{"formula": "SrCd2As2", "sg": "P-3m1, #164", "case": "electrons as charge carriers", "xc": "HSE06 + spin-orbit coupling", "highest power factor over relaxation time (300 K) [×10¹⁰ W/(m K² s)]": 3.4, "highest power factor over relaxation time (600 K) [×10¹⁰ W/(m K² s)]": 11, "highest power factor over relaxation time (900 K) [×10¹⁰ W/(m K² s)]": 21}
{"formula": "NdSb", "sg": "Fm-3m", "case": "electrons", "xc": "DFT-HSE06", "highest power factor over relaxation time (300 K) [×10¹⁰ W/(m K² s)]": 1.1, "highest power factor over relaxation time (600 K) [×10¹⁰ W/(m K² s)]": 4.2, "highest power factor over relaxation time (900 K) [×10¹⁰ W/(m K² s)]": 9.3}